Simulation summary

DFT-r2SCAN gives HfZr (space group P-6m2) a wavelength (dip in reflectance) of 700 nm and a reflectance (dip in reflectance) of 56 %. DFT-r2SCAN predicts that Mg4ZnGa (space group R-3m) has a wavelength (dip in reflectance) of 610 nm and a reflectance (dip in reflectance) of 22 %.